Calculated properties

According to DFT (LDA), cadmium replacing gallium (Cd$_\text{Ga}$) (3-fold site) in Ga$_2$B$_5$N$_6$As (space group Cm) (1 in 6) (remark: doubtful: a missing or small moment may come from starting with too little spin, or none) has a calculated electronic gap between occupied and empty levels of 0.000 eV.

At the DFT-HSE06 level, germanium replacing bismuth (Ge$_\text{Bi}$) in BiLaO$_4$ (space group P2$_1$/c) (1 in 4) shows a calculated electronic gap between occupied and empty levels of 2.283 eV, a total spin moment per cell of 1 Bohr magnetons and a maximum atom-resolved spin moment of 0.782 Bohr magnetons.

At the DFT-HSE06 level, a neutral vacancy on the antimony sublattice (V$_\text{Sb}$) (site 5 of 5) in Ga$_5$InAsSb$_5$ (space group P3m1) (36-atom cell) shows a calculated electronic gap between occupied and empty levels of 0.000 eV.

At the DFT-r2SCAN level, hafnium replacing chromium (Hf$_\text{Cr}$) in C40 chromium disilicide (1 in 9) shows a calculated electronic gap between occupied and empty levels of 0.045 eV.

According to PBEsol+U, Cr substituting for Sn in Sr2SnO4 (space group P42/ncm) (1 in 4) has a calculated electronic gap between occupied and empty levels of 0.946 eV.

According to DFT (LDA), mercury replacing gallium (Hg$_\text{Ga}$) (next to 4 As) in Ga$_2$In$_2$As$_3$Sb (space group Pmm2) (1 in 8) has a calculated electronic gap between occupied and empty levels of 0.000 eV.

At the r2SCAN+rVV10 level, a neutral arsenic-on-indium antisite (As$_\text{In}$) (site 1 of 4) in In$_6$NP$_4$As (space group R3) (24-atom cell) shows a calculated electronic gap between occupied and empty levels of 0.000 eV.

According to DFT-r2SCAN, LaAsS (space group Pnma) (remark: doubtful: the k-points may have missed a band edge, or a crossing of bands) has a calculated electronic gap between occupied and empty levels of 0.060 eV.